K2LiRhH6 (Fm-3m) was studied in HSE, where its Hill-averaged shear modulus GH equals 17.26 GPa, its VRH-averaged elastic modulus E equals 44.04 GPa, its C11 equals 40.71 GPa, its C12 equals 28.82 GPa, its C44 equals 33.95 GPa and its highest Gamma-point phonon wavenumber of the calculated cell equals 1818 1/cm.
Within SG4, ZrCu2In (Fm-3m) is found to have a density of states N(E) averaged over approximately EF ± 0.2 eV of 0.335 states/eV per atom and a Fermi velocity averaged over the Fermi surface of 6.832 10⁵ m/s.
tetragonal WPt4Cu3 intermetallic (I4/mmm) was studied in HSE, where its density of states N(E) averaged over approximately EF ± 0.2 eV equals 0.303 states/eV per atom.
Within mTASK, an ultrathin sheet of rhombohedral Te2As2Se (R-3m) (2-layer slab) is found to have an electron affinity χ of 3.50 eV.
Within SG4, cubic Au12Zn3Cu intermetallic (Im-3m) is found to have a ΔHf of -0.11 eV/atom.
Within HLE17, triclinic VNICl3 (P-1) (remark: doubtful) is found to have a reciprocal of the direction-averaged inverse hole effective mass of 1.978 m₀.
Lead at the strontium position (Pb(Sr)) in infinite-layer SrCuO2 (1/8 substitution) was studied in HSE, where its density of states N(E) averaged over approximately EF ± 0.4 eV equals 0.145 states/eV per atom.
Within HISS, a neutral missing molybdenum atom (v(Mo)) in tetragonal MoSn5 intermetallic (I4/mcm) (supercell of 24 atoms) is found to have a density of states N(E) averaged over approximately EF ± 0.4 eV of 0.372 states/eV per atom.
A neutral Fe vacancy in TiFePt2 (P4/mmm) (32-atom cell) was studied in r²SCAN (remark: doubtful), where its avg. 1NN radial relaxation around the defect (+ outward, − inward) equals -0.021 angstrom and its maximum atomic displacement in the host lattice equals 0.075 angstrom.
The (10-10) facet of hexagonal Zr3RhCo2Ga3 intermetallic (P-62m) (film 6.0 angstroms in thickness) was studied in HSE (remark: doubtful: it includes the strain energy of another functional's geometry), where its surface formation energy equals 2.32 J m⁻².
hexagonal indium tantalum niobium nitride In2TaNbN4 (P-6m2) was studied in rev-vdW-DF2, where its density of states N(E) averaged over approximately EF ± 0.4 eV equals 0.088 states/eV per atom.
Within r²SCAN+rVV10, an ultrathin sheet of monoclinic vanadium manganese bromide V2MnBr6 (C2/m) (2-layer slab) (remark: not the ground state; doubtful) is found to have a reciprocal of the direction-averaged inverse hole effective mass of 5.192 m₀.
orthorhombic Ge3Sn5 (Fmm2) was studied in AM05 (remark: doubtful: it includes the strain energy of another functional's geometry), where its ΔHf equals 0.04 eV/atom.
The (11-20) surface of In2Ga2PSb3 (R-3m) (7.9 Å film) was studied in HSE, where its workfunction equals 4.57 eV.
Bismuth at the vanadium position (Bi(V)) in tetragonal yttrium vanadium oxide YVO4 (I4_1/amd) (1/6 substitution) was studied in DSH+SOC, where its calculated maximum gap around the Fermi energy equals 5.367 eV and its calculated ε(lowest unoccupied) − ε(highest occupied) equals 5.367 eV. In experiments on undoped YVO4 (I41/amd), the band gap is 3.7 eV (phosphor host, Eu activated).
The (110) facet of tetragonal Zr4NiZn3 intermetallic (P4/mmm) (film 11.5 angstroms in thickness) was studied in GGA-PBEsol, where its workfunction equals 4.07 eV.
Te substituting for Cd in CdO (Fm-3m) (12.5% Te) was studied in r²SCAN, where its density of states N(E) averaged over approximately EF ± 0.4 eV equals 0.080 states/eV per atom.
Within LDA, a neutral missing titanium atom (v(Ti)) in tetragonal Ti2Co intermetallic (I4/mcm) (supercell of 24 atoms) is found to have a density of states N(E) averaged over approximately EF ± 0.4 eV of 1.319 states/eV per atom.
Within r²SCAN+SOC, the (110) facet of tetragonal Y2PtIn intermetallic (P4/mmm) (film 5.0 angstroms in thickness) is found to have a workfunction of 3.26 eV.
A (110) film of SrMgLaIn (about 14 Å thick, with Hg for the outermost In) was studied in GGA-PBEsol, where its average nearest-neighbour interatomic distance equals 3.292 angstrom, its thickness d from the bottommost to the topmost atom equals 11.41 angstrom and its substituent–host NN distance in the slab equals 3.184 angstrom.
The (101) facet of tetragonal Rh5Cu intermetallic (P4/mmm) (film 10.4 angstroms in thickness) was studied in r²SCAN+SOC, where its workfunction equals 4.67 eV.
A (110) thin film of RuNi2Cu2Al5 intermetallic (~8 Å thick, indexed on the ordered crystal's axes, outermost Al replaced by Pt) was studied in BEEF-vdW, where its density of states N(E) averaged over approximately EF ± 0.2 eV equals 0.627 states/eV per atom.
Ir4CuAlGa2 (Amm2) was studied in r²SCAN, where its calculated energy gap equals 0.00 eV.
Neutral interstitial zirconium (Zr(i)) in orthorhombic Zr2Sn intermetallic (Pnma) (24-atom supercell, Zr-rich conditions) was studied in PET-MAD-S 1.6 (machine-learned potential), where its E_f equals 4.15 eV.
The (110) facet of tetragonal Pt5Ag intermetallic (P4/mmm) (film 7.8 angstroms in thickness) was studied in r²SCAN, where its workfunction equals 5.43 eV.
A neutral copper interstitial defect (Cu(i)) in monoclinic magnesium mercury zinc telluride MgHgZn4Te6 (Cm) (36-atom host supercell, chemical potentials taken from the elemental phases) was studied in r²SCAN (remark: doubtful), where its E_f equals 1.84 eV.
Within HSE12s, BaMg (P4/mmm) is found to have a calculated energy gap of 0.00 eV.
cubic MgYIr4 intermetallic (F-43m) was studied in LDA, where its density of states N(E) averaged over approximately EF ± 0.4 eV equals 0.821 states/eV per atom.
Within r²SCAN+rVV10, gallium at the cobalt position (Ga(Co)) in tetragonal MnCoPt6 intermetallic (P4/mmm) (1/4 substitution) (remark: not the ground state; doubtful) is found to have a total magnetization of the cell of 28.83 μ_B.
Mn substituting for Ni (next to 3 Ni, 6 Ru and 5 Si) in RuNiSi (P3m1) (1 in 12) was studied in r²SCAN+rVV10, where its density of states N(E) averaged over approximately EF ± 0.4 eV equals 0.540 states/eV per atom, its spin polarisation of the electronic states near the Fermi level equals 0.20 %, its total magnetization of the cell equals 3.111 μ_B and its largest local spin magnetic moment μ_spin equals 3.265 μ_B.
Within LDA, paramontroseite VO2 (Pnma) is found to have a density of states N(E) averaged over approximately EF ± 0.4 eV of 0.552 states/eV per atom, a spin polarisation of the electronic states near the Fermi level of 78.71 % and a largest local spin magnetic moment μ_spin of 0.980 μ_B.
Within r²SCAN, the (110) facet of tetragonal Pt3Au intermetallic (P4/mmm) (film 7.9 angstroms in thickness) is found to have a density of states N(E) averaged over approximately EF ± 0.2 eV of 1.270 states/eV per atom.